First-principles data

P substituting for Ni at the coincidence interface of NiAl(110) with N-terminated wurtzite AlN(000-1), lowest-energy site, one solute atom per 0.93 nm², 8:11 surface unit cell match, twist angle 12.4°, AlN strain 3.7% and -2.7%; DFT (r2SCAN) (remark: an idealized interface, with no sites tried inside the AlN); shortest P-Ni distance from the solute: 2.15 Å; shortest P-Al distance from the solute: 2.45 Å; Bader charge of the P solute: -0.77 e; Voronoi volume of the P solute: 13.9 Å³